DFT results

compound	space group	theory	mean plasma energy ħω_p [eV]
LiSrGe2	Pnma	r2SCAN, from the Fermi surface	3.15